Computed values

With PBEsol (partly with r2SCAN force constants) + T-matrix and Boltzmann transport, we obtain for Pb on C's site in 3C-SiC (space group F-43m) (neutral) (remark: the same calculation in r2SCAN missed its lab check) a defect concentration giving ΔκL/κL,0 = −10% at 300 K of 2.1e+18 cm⁻³ and a defect concentration giving ΔκL/κL,0 = −50% at 300 K of 3.2e+19 cm⁻³.